Compound; Case; Functional; Remark; Result
thermal ALD of MoSi2 on Si-terminated hexagonal MoSi2(10-11) from MoH2Cp2, then Si2H6; doses: 10 Pa for 2 s then 100 Pa for 10 s, with 5 s purges; a mean-field microkinetic model on rev-vdW-DF2 (worse than guessing on published processes); "this model missed its lab check; growth from the precursor alone may be false; the model has no sink for the precursor's carbon, so any that stays limits growth; saturation is unsure, as dense layers rebuild the surface; no growth of MoSi2, with solid C favoured; that may be false, as this functional puts deposition too far uphill"; "net number of Mo atoms deposited per unit area per cycle at 300 °C 0.00 atoms/nm²; net number of Si atoms deposited per unit area per cycle at 300 °C 0.00 atoms/nm²; net number of Mo atoms deposited per unit area per cycle at 400 °C 0.00 atoms/nm²; net number of Si atoms deposited per unit area per cycle at 400 °C 0.00 atoms/nm²"
thermally activated (plasma-free) ALD of Mo5Si3 on Mo5Si3(110) with Si termination, exposures in the order MoCl5, SiHCl3, H2; doses: 10 Pa for 2 s then 100 Pa for 10 s then 100 Pa for 10 s, with 5 s purges; a mean-field microkinetic model on optB88-vdW//rev-vdW-DF2 (worse than guessing on published processes); "this model missed its lab check; some by-products' volatility is assumed; saturation is unsure, as dense layers rebuild the surface; no growth of Mo5Si3, with solid MoCl2 favoured; that may be false, as this functional puts deposition too far uphill; not yet steady"; "net number of Mo atoms deposited per unit area per cycle at 200 °C 0.00 atoms/nm²; net number of Si atoms deposited per unit area per cycle at 200 °C 0.00 atoms/nm²"